| formula | space group | system | theory | result |
|---|---|---|---|---|
| ZrReS3Te | P3m1, trigonal | +2.4% biaxial strain parallel to (0001) | PBE+D3(BJ) | lattice parameter a 3.474 Å; unit cell dimension c 12.32 Å; crystal density 6.462 g/cc; avg. NN distance r_NN 2.540 Å; shortest Te–neighbor distance in the first coordination shell 2.915 Å; maximum first-shell Te–neighbour separation r_max 2.915 Å |
| ordered InSb0.5As0.5 | I-42d, tetragonal | - | DFT-PBEsol | lattice parameter a 6.311 Å; unit cell dimension c 12.57 Å; crystal density 5.654 g/cc; avg. NN distance r_NN 2.691 Å; shortest In–X distance (X any atom) 2.650 Å |
| Zr2CN | P-3m1, trigonal | - | DFT-PBEsol | lattice parameter a 3.266 Å; unit cell dimension c 15.97 Å; crystal density 7.039 g/cc; avg. NN distance r_NN 2.288 Å |
| SrCaRu2O6 | Imm2, orthorhombic | - | DFT (LDA) | lattice parameter a 5.407 Å; lattice parameter b 7.599 Å; unit cell dimension c 5.473 Å; crystal density 6.289 g/cc; avg. NN distance r_NN 2.028 Å |